Computed values

compound, theory, remark, binding energy of the free neutral atom to the sheet (positive if bound) [eV]
an adatom of Si on free-standing monolayer MoSi2N4, rev-vdW-DF2, not checked against measurements, 0.80